We ran HSE06 on argon at an interstitial site (Ar_i) in gallium arsenide (in the lowest form on its migration path) (remark: the same calculation in r2SCAN missed its lab check) and found that its Ω_rel at q = 0 is 27.9 Å3.

We ran r2SCAN+rVV10 on (Li, Y)-codoped w-ZnO with Li on 8.33% and Y on 8.33% of cation sites (stress-free, one quasi-random Zn40Li4Y4O48 cell) (remark: not checked against measurements) and found that its clamped static relative permittivity perpendicular to the c axis is 9.12 and its ε_33^S (static) is 11.99.

When migration of the Re_Ni–v_Ni pair in nickel (path: the lowest for long-range travel) is calculated with PBEsol, the activation energy for migration is 1.74 eV.

We ran r²SCAN on the Co_Cu–Cl_Cu defect pair in copper in No. 225 (108-site supercell, 2.37 Å apart, on lattice sites 2.53 Å apart, sharing 4 host neighbours) and found that its change in total relaxation volume on association of the two defects is -0.3 Å3, its greatest distance moved by a host atom is 0.11 Å, its partial charge on cobalt from Bader analysis is 0.25 e, its minimum Co-Cu distance is 2.51 Å, its displacement of Co from the ideal lattice site is 0.05 Å and its partial charge on chlorine from Bader analysis is -0.62 e.

When a surface Co atom (bonded to H and 9 Co, and to Si of the adsorbate; 0.1 Å above the adsorbate-free surface's top heavy atom; one of 3 alike) beside the adsorbed product of the step SiH2* → SiH* + H* (earlier: SiH4 dissociates at its bond to H, then the fragment gives H to the face) on bare Co(0001) (coverage 1.19 per nm²) is calculated with RPBE ΔSCF on r2SCAN+rVV10 geometries (remark: its lab check passed, but had no case like this; its calibration, in a metal, may not carry over; the product may have lower forms; about the mean of a spin-split line), the binding energy of the Co 2p3/2 photoemission line (zero at the Fermi level, calibrated using one measured line) is 778.25 eV.

When an O atom (bonded to 4 In at 2.15 to 2.30 Å) in amorphous In-Ga-O with In:Ga = 1:1 (defect-free, quenched sample 7) is calculated with HSE06 on r2SCAN geometries (remark: such values missed their lab check; a learned potential made the glass), the ¹⁷O quadrupolar coupling constant C_Q is 2.90 MHz.

When the reaction SiH4(g) → SiH3* + H* (dissociative adsorption; SiH3 goes to the N atom and H to the In atom) at two bonded surface atoms (bare In and bare N) on clean InN (11-20) (1.40 nm² cell) is calculated with r2SCAN+rVV10, the d_Si-N (new bond, final state) is 1.71 Å and the d_H-In (new bond, final state) is 1.72 Å.

When a complex of magnesium replacing silicon and titanium replacing silicon (MgSi–TiSi) in β-silicon nitride (net spin 1 μB at charge -1 and 0 μB at charge -2) is calculated with r²SCAN (remark: such energies were too low in their lab check), the vertical emission energy for radiative electron capture at charge state -1 is 3.41 eV and the Franck-Condon photoionization energy for hole release from charge -1 is 1.58 eV.

When a lone Ge adatom on an octahedrally coordinated (1T) ZrS2 monolayer is calculated with r2SCAN+rVV10 (remark: may depend on the cell and k-mesh), the distance to the closest S atom at the energetically most favorable site is 2.43 Å, the adatom z coordinate at its ground-state site, with the clean surface's topmost atom at z = 0 is 1.30 Å, the net atomic charge from Bader analysis at the most stable site is 0.94 e and the abs(m_s) of the adatom from Hirshfeld partitioning, lowest-energy adsorption site is 0.01 Bohr magnetons.

We ran r2SCAN+rVV10 on a free-standing (112) film of 8 cation layers cut from tetragonal (P42/nmc) Hf0.5Zr0.5O2 (indexed on a 3.6 × 3.6 × 5.2 Å cell, Hf and Zr in alternate planes, with 1 × (O replaced by 2 F) on each face per 37 Å² cell) (remark: not checked against measurements; it may have no barrier to the lower form; only metastable) and found that its percent change in the distance between cation planes 1 and 2 with respect to the bulk (counting from the side with the higher vacuum level) is -9.9 %, its percent change in the distance between cation planes 2 and 3 with respect to the bulk (counting from the side with the higher vacuum level) is 6.9 %, its percent change in the distance between cation planes 3 and 4 with respect to the bulk (counting from the side with the higher vacuum level) is -1.4 %, its percent change in the distance between cation planes 4 and 5 with respect to the bulk (counting from the side with the higher vacuum level) is 2.1 %, its percent change in the distance between cation planes 5 and 6 with respect to the bulk (counting from the side with the higher vacuum level) is -1.8 % and its percent change in the distance between cation planes 6 and 7 with respect to the bulk (counting from the side with the higher vacuum level) is 5.5 %.

We ran optB88-vdW//rev-vdW-DF2 on SiH3SiHSiH3* on NbSi2(10-12) (Si-terminated) with 9.1 Cl per nm² pre-adsorbed (1.53 nm² cell) (remark: the same calculation in rev-vdW-DF2 missed its lab check on clean surfaces; the surface itself rearranges; the layer rearranges into a higher form than its reference, and a lower one may exist; an adsorbed state may be short-lived; the layer has a lower arrangement that the search missed; the search may have missed a lower arrangement of the layer; may include a further rebuilding of the surface) and found that its weakening of adsorption relative to the clean surface (positive if weaker) is 1.19 eV.

We ran HSE06 on lead replacing silicon (PbSi) in α-quartz silica in No. 154 (charge -1, spin 1/2, about C1 symmetry, nucleus: O with 2 Si at 1.62 Å, 3.28 Å from the atom with the most spin) and found that its local p-channel spin population (PAW-sphere projection) is 0.004 electrons.

When an Al atom (bonded to 3 N at 1.81 Å; 2.4 Å from the defect's centre; 3.4 Å into the Al0.25Ga0.75N from the interface at the N face (000-1) of GaN) at an N vacancy (charge +3; 4.1 Å into the Al0.25Ga0.75N from the interface at the N face (000-1) of GaN) in a stack of epitaxial Al0.25Ga0.75N constrained to the in-plane lattice of its GaN(0001) substrate is calculated with HSE06 ΔSCF (remark: atoms' shifts narrowly missed their lab check; one small model of the interface; the alloy is an ordered stand-in; the frozen core made Al's shifts 12% off in test molecules), the Al 2p binding energy shift referenced to the average in the interior of defect-free Al0.25Ga0.75N is 1.80 eV.

We ran LC-ωPBE-D3(BJ)/SMD//B3LYP-D4 on the Si-H bond of Si(OSiH3)2(SiH3)-H, a cluster model of silicon's native oxide, cleaved in water by HF2⁻ with NH4⁺ (3 further explicit waters, etchant at 1 mol/L, its parts already together, associative path) (remark: this method missed its lab check; the change with temperature is unreliable) and found that its log10 of the Eyring rate constant per bond (s⁻¹) at 80 °C and 1 M preassociated etchant is 1.5.

We ran DD-PBE0 on HSE06 geometries on a complex of magnesium replacing aluminum and scandium replacing aluminum (MgAl–ScAl) in aluminum nitride (charge 0, spin 1/2, about Cs symmetry) and found that its net unpaired spin on all aluminum atoms combined is -0.01 electrons, its net unpaired spin on all magnesium atoms combined is 0.02 electrons, its net unpaired spin on all nitrogen atoms combined is 0.98 electrons and its net unpaired spin on all scandium atoms combined is 0.01 electrons.

We ran transition-state theory on rev-vdW-DF2//r2SCAN+rVV10 on the etch step (*Ge)2GeBr2 + HBr(g) → (*Ge)GeBr3 + *GeH (HBr breaking the Ge-Ge back bond; once the site has reacted with 1 HBr) on hydrogen-terminated germanium (111) with one Ge-H bond per top-layer atom (1.25 nm² cell) (remark: r2SCAN+rVV10 missed its lab check on barriers) and found that its log10(r/s⁻¹) for barrier crossing per vacant site from the gas at 1 Torr and 25 °C is -17.2, its log10(r/s⁻¹) for barrier crossing per vacant site from the gas at 1 Torr and 250 °C is -8.4, its log10(r/s⁻¹) for barrier crossing per vacant site from the gas at 1 Torr and 600 °C is -3.5, its log10 of the rate constant in s⁻¹ for reaction from the adsorbed state at 25 °C is -11.7, its log10 of the rate constant in s⁻¹ for reaction from the adsorbed state at 250 °C is -1.2 and its log10 of the rate constant in s⁻¹ for reaction from the adsorbed state at 600 °C is 4.5.